First-principles data

* a-InGaZnO4 (low density, 5.24 g/cc), In atom (with a share of the trapped electrons; neighbours O at 2.10, 2.14, 2.16 and 2.55 Å; nearest metal Ga at 2.70 Å; 3.01 Å from the defect) at interstitial H (charge -1; as a hydroxyl; nearest metals Zn at 2.4 Å, Zn at 2.4 Å, Ga at 2.7 Å, In at 3.0 Å and Zn at 3.4 Å): DFT (r2SCAN) (remark: not checked against measurements; a learned potential made the glass; metals trap two of the electrons, and in HSE06 such forms are almost never as stable as charge +1; includes a lasting rearrangement of the glass; without the cell's charged background, about 0.2 eV higher per unit of positive charge; with the core hole its sign may differ) initial-state In 1s core-level shift (CLS) from the mean In binding energy in the defect-free film -0.35 eV, initial-state chemical shift of the In 1s XPS binding energy from the same atom's defect-free value 0.00 eV